First-principles data

formula & system & theory & remark & result \\
\hline
c-HfO$_{2}$ (111) slab in vacuum (Fm-3m, 5 cation layers) & H$_{2}$O coverage of 2 per 44 Å² on each side & LDA on r2SCAN+rVV10 geometries & not checked against measurements; the film left that phase as it relaxed, and what it became depends on the search; sensitive to the arrangement of H & abs(E$_{vac}$(top face) − E$_{vac}$(bottom face)) 0.00 eV \\
rutile-phase TiO$_{2}$ with 1 substitutional Zr on the Ti sublattice per 8-formula-unit supercell & (110) film coherently strained to MoO$_{2}$, space group Cm, axes of the ideal rutile cell with a ≤ b & LDA & the same calculation in PBEsol on the r2SCAN+rVV10 structure missed its lab check; for one orientation of the dopants & ion-clamped dielectric constant in the a direction 6.28; ε$_{∞}$ (E ∥ b) 6.28; ε^∞_cc 7.81 \\
methylated amorphous SiO2 (a model of SiOCH), with 2.8 Si-CH3 and 1.4 OH per nm² & reaction O-H* + GeH4 → O-GeH3* + H2, 1.45 nm² cell, gas at 10 Pa & transition-state theory on HSE06-D3(BJ)//r2SCAN+rVV10 & not checked against measurements; one patch of a glass that a learned potential made; the slab may have a lower form & log10 of the rate coefficient for desorption of the gaseous product in s⁻¹ at 250 °C 12.3 \\
SiF$_{4}$ on the Si-terminated (10$\bar{1}$2) surface of NbSi$_{2}$ & - & optB88-vdW//rev-vdW-DF2 & the same calculation in rev-vdW-DF2 missed its lab check & adsorption energy ΔE$_{ads}$ (exothermic negative) -0.30 eV; formation energy referenced to gas-phase HF, SiH$_{4}$ and H$_{2}$ -5.66 eV \\
Mo⁺ + H + 2e⁻ channel of gas-phase MoH electron ionization & - & r2SCAN-D4//ωB97X-D3(BJ) & not checked against measurements & 0 K thermochemical threshold energy 9.78 eV \\
palladium–platinum neutral-atom pair in isolation & lowest electronic state found, unrestricted calculation & scalar-relativistic r2SCAN & - & S² expectation value at an internuclear distance of 0.9 Å 2.02; S² expectation value at an internuclear distance of 1 Å 2.02; S² expectation value at an internuclear distance of 1.1 Å 2.02; S² expectation value at an internuclear distance of 1.2 Å 6.01; S² expectation value at an internuclear distance of 1.3 Å 6.01; S² expectation value at an internuclear distance of 1.4 Å 2.09 \\
HCOOH(ad) → HCOO(ad) + H(ad) on EtCp/Ru(0001) (EtCp precoverage 1.9 × 10¹⁴ cm⁻²) & A = 1.59 nm² & optB88-vdW//rev-vdW-DF2 & the same calculation in rev-vdW-DF2 missed its lab check on clean surfaces' barriers & barrier height from the adsorbed reactant to the transition state 0.16 eV; reverse activation energy relative to the separately adsorbed products 1.43 eV \\
hydroxylated (0001) surface of α-Al$_{2}$O$_{3}$ with a bridging OH density of 15.3 nm⁻² & surface O atom (bonded to H and 2 Al, and to Zr of the adsorbate; donating 2 H bonds to O; level with the adsorbate-free surface's top heavy atom; one of 3 alike) beside intact adsorbed ZrI4, adsorbate coverage of 0.73 per nm² & r2SCAN on r2SCAN+rVV10 geometries & - & Bader atomic charge q(O) in the electronic ground state -1.48 e; final-state Bader charge of O, including the core-hole charge -0.95 e; max–min spread in initial-state O 1s chemical shifts among like atoms 0.18 eV \\